DFT-PBEsol gives La<sub>3</sub>Cu<sub>4</sub>Al<sub>2</sub>In<sub>2</sub> (space group Fmm2, no. 42) an electronic density of states near the Fermi level (within about 0.4 eV) of 0.503 states/eV per atom and a formation energy referenced to the I-43m phases of La<sub>3</sub>Cu<sub>4</sub>Al<sub>4</sub> and La<sub>3</sub>Cu<sub>4</sub>In<sub>4</sub> of 3.141 meV atom⁻¹.
DFT-r2SCAN predicts that a neutral Se vacancy (next to 1 Fe, 1 Ga and 2 V) in V<sub>3</sub>FeGaSe<sub>8</sub> (space group R3m, no. 160) (26-atom supercell) has an electronic density of states near the Fermi level (within about 0.4 eV) of 0.350 states/eV per atom, a DOS spin polarization near E<sub>F</sub> of 21.99 %, a total magnetic moment per cell of 12.1 Bohr magnetons and a max. atomic spin moment m<sub>s</sub> of 3.122 Bohr magnetons.
DFT-PBEsol predicts that a neutral Pb vacancy in Cs<sub>2</sub>AgPbCl<sub>6</sub> (space group I4/mmm, no. 139) (40-atom supercell) has an electronic density of states near the Fermi level (within about 0.4 eV) of 0.194 states/eV per atom.
DFT-r2SCAN gives HfTiIr<sub>4</sub>Zn<sub>2</sub> (space group I-4m2, no. 119) an electronic density of states near the Fermi level (within about 0.4 eV) of 0.374 states/eV per atom.
SCAN+rVV10 predicts that a Pd atom occupying a Pt lattice site in Pt<sub>2</sub>B (space group P6<sub>3</sub>/mmc, no. 194) (1 in every 16 substituted) has an electronic density of states near the Fermi level (within about 0.4 eV) of 0.479 states/eV per atom.
DFT-r2SCAN predicts that PtCu<sub>2</sub>Al (space group I-4m2, no. 119) has an electronic density of states near the Fermi level (within about 0.4 eV) of 0.328 states/eV per atom.
DFT (LDA) predicts that ScCoBN (space group P4/nmm, no. 129) has an electronic density of states near the Fermi level (within about 0.4 eV) of 0.363 states/eV per atom.
r2SCAN+SOC gives a P atom occupying a S lattice site (next to 3 Hf and 3 Sc) in Sc<sub>3</sub>HfC<sub>2</sub>S<sub>2</sub> (space group P3m1, no. 156) (1 in every 8 substituted) an electronic density of states near the Fermi level (within about 0.4 eV) of 0.214 states/eV per atom.
HISS predicts that a neutral B interstitial in Pt<sub>2</sub>Cu<sub>3</sub>Al<sub>4</sub> (space group P2/m, no. 10) (36-atom supercell) has an electronic density of states near the Fermi level (within about 0.4 eV) of 0.273 states/eV per atom.
DFT (LDA) predicts that a neutral Ge vacancy (site 5 of 10) in Ge<sub>10</sub>Si<sub>5</sub>C (space group P1, no. 1) (32-atom supercell) has an electronic density of states near the Fermi level (within about 0.4 eV) of 0.161 states/eV per atom.
DFT-r2SCAN gives Ca<sub>3</sub>Cu<sub>2</sub>Ni<sub>2</sub>As<sub>4</sub> (space group P-3m1, no. 164) an electronic density of states near the Fermi level (within about 0.4 eV) of 0.366 states/eV per atom.
rVV10 predicts that HfTe<sub>3</sub> (space group P2<sub>1</sub>/m, no. 11) has an electronic density of states near the Fermi level (within about 0.4 eV) of 0.359 states/eV per atom, a shear modulus (VRH average) of 16.23 GPa, an aggregate Young's modulus Y (VRH) of 42.47 GPa and a Poisson's ratio (Hill) of 0.308.